When La8PSe4S3 [R-3m] is calculated with r2SCAN+rVV10, the 5d orbital population per La atom (occupied states) is 2.1, the 4f orbital population per La atom (occupied states) is 0.2, the occupied La 4f band center relative to the Fermi level is -2.42 eV, the 3p orbital population per P atom (occupied states) is 3.7, the occupied P 3p band center relative to the Fermi level is -2.85 eV and the 4p orbital population per Se atom (occupied states) is 4.5.

When LaRh3Sb2 [C2/m] is calculated with r2SCAN, the 5d orbital population per La atom (occupied states) is 2.2, the occupied La 5d band center relative to the Fermi level is -2.69 eV, the 4f orbital population per La atom (occupied states) is 0.2, the occupied La 4f band center relative to the Fermi level is -1.82 eV, the 4d orbital population per Rh atom (occupied states) is 8.4 and the occupied Rh 4d band center relative to the Fermi level is -2.45 eV.

We ran r2SCAN on Ba2Mg3AuSn4 [P-4m2] and found that its 5p orbital population per Ba atom (occupied states) is 6.0, its occupied Ba 5p band center relative to the Fermi level is -13.82 eV, its 5d orbital population per Au atom (occupied states) is 9.7, its occupied Au 5d band center relative to the Fermi level is -4.32 eV, its 5s orbital population per Sn atom (occupied states) is 1.7 and its occupied Sn 5s band center relative to the Fermi level is -7.18 eV.

We ran r2SCAN on ScMg2Bi [P4/mmm] and found that its 3d orbital population per Sc atom (occupied states) is 2.2, its occupied Sc 3d band center relative to the Fermi level is -1.61 eV, its 6s orbital population per Bi atom (occupied states) is 1.8, its occupied Bi 6s band center relative to the Fermi level is -11.92 eV, its 6p orbital population per Bi atom (occupied states) is 4.3 and its occupied Bi 6p band center relative to the Fermi level is -3.67 eV.

We ran r2SCAN+rVV10 on RbAg2IrCl6 [R-3] and found that its 3p orbital population per Cl atom (occupied states) is 5.5 and its occupied Cl 3p band center relative to the valence band maximum is -3.34 eV.

We ran r2SCAN on Y2Cu5Al5 [Pmmm] and found that its 4d orbital population per Y atom (occupied states) is 2.2, its occupied Y 4d band center relative to the Fermi level is -2.32 eV, its 3d orbital population per Cu atom (occupied states) is 9.7, its occupied Cu 3d band center relative to the Fermi level is -3.64 eV, its 3p orbital population per Al atom (occupied states) is 2.6 and its occupied Al 3p band center relative to the Fermi level is -3.40 eV.

When PtGeAs [Pbca] is calculated with r2SCAN, the 4s orbital population per As atom (occupied states) is 1.7, the occupied As 4s band center relative to the valence band maximum is -11.26 eV, the 4p orbital population per As atom (occupied states) is 3.4 and the occupied As 4p band center relative to the valence band maximum is -3.68 eV.

We ran r2SCAN on Au2Zn2In [P4/mbm] and found that its 5d orbital population per Au atom (occupied states) is 9.7, its occupied Au 5d band center relative to the Fermi level is -5.12 eV, its 3d orbital population per Zn atom (occupied states) is 10, its occupied Zn 3d band center relative to the Fermi level is -7.82 eV, its 5s orbital population per In atom (occupied states) is 1.4 and its occupied In 5s band center relative to the Fermi level is -5.31 eV.

When C8H6Cl2LiN2O5 [P-1] is calculated with r2SCAN+rVV10, the 1s orbital population per H atom (occupied states) is 0.4, the occupied H 1s band center relative to the valence band maximum is -7.73 eV, the 3p orbital population per Cl atom (occupied states) is 5.0 and the occupied Cl 3p band center relative to the valence band maximum is -3.73 eV.

When TaNbSi2As2 [P4mm] is calculated with r2SCAN, the 5d orbital population per Ta atom (occupied states) is 4.2, the occupied Ta 5d band center relative to the Fermi level is -3.28 eV, the 4d orbital population per Nb atom (occupied states) is 4.5, the occupied Nb 4d band center relative to the Fermi level is -3.11 eV, the 3p orbital population per Si atom (occupied states) is 2.8 and the 4s orbital population per As atom (occupied states) is 1.6.

When MgZnGa [C2/m] is calculated with r2SCAN, the 3d orbital population per Zn atom (occupied states) is 10, the occupied Zn 3d band center relative to the Fermi level is -7.88 eV, the 4s orbital population per Ga atom (occupied states) is 1.5, the occupied Ga 4s band center relative to the Fermi level is -6.77 eV, the 4p orbital population per Ga atom (occupied states) is 3.3 and the occupied Ga 4p band center relative to the Fermi level is -3.36 eV.

We ran r2SCAN+U on Fe(SO4)F [C2/c] and found that its 3d orbital population per Fe atom (occupied states) is 5.6, its occupied Fe 3d band center relative to the valence band maximum is -5.74 eV, its 3p orbital population per S atom (occupied states) is 1.2, its occupied S 3p band center relative to the valence band maximum is -6.13 eV, its 2p orbital population per O atom (occupied states) is 4.9 and its occupied O 2p band center relative to the valence band maximum is -2.87 eV.

When La3FeWO6S3 [P63/m] is calculated with r2SCAN, the 5d orbital population per W atom (occupied states) is 3.0, the occupied W 5d band center relative to the valence band maximum is -5.48 eV, the 2p orbital population per O atom (occupied states) is 4.8, the occupied O 2p band center relative to the valence band maximum is -3.39 eV, the 3p orbital population per S atom (occupied states) is 4.7 and the occupied S 3p band center relative to the valence band maximum is -2.29 eV.

We ran r2SCAN on Sr2Cu4AgSb3 [P-4m2] and found that its 3d orbital population per Cu atom (occupied states) is 9.8, its occupied Cu 3d band center relative to the Fermi level is -3.16 eV, its 4d orbital population per Ag atom (occupied states) is 9.9, its occupied Ag 4d band center relative to the Fermi level is -5.25 eV, its 5s orbital population per Sb atom (occupied states) is 1.7 and its occupied Sb 5s band center relative to the Fermi level is -9.90 eV.

We ran r2SCAN on Ti4CuZn [P4/mmm] and found that its 3d orbital population per Ti atom (occupied states) is 3.0, its occupied Ti 3d band center relative to the Fermi level is -1.50 eV, its 3d orbital population per Cu atom (occupied states) is 9.7, its occupied Cu 3d band center relative to the Fermi level is -3.61 eV, its 3d orbital population per Zn atom (occupied states) is 9.9 and its occupied Zn 3d band center relative to the Fermi level is -7.41 eV.

When FeCo2Pd6 [C2/m] is calculated with r2SCAN, the 3d orbital population per Fe atom (occupied states) is 6.4, the occupied Fe 3d band center relative to the Fermi level is -3.79 eV, the 3d orbital population per Co atom (occupied states) is 7.6, the occupied Co 3d band center relative to the Fermi level is -2.92 eV, the 4d orbital population per Pd atom (occupied states) is 9.3 and the occupied Pd 4d band center relative to the Fermi level is -2.90 eV.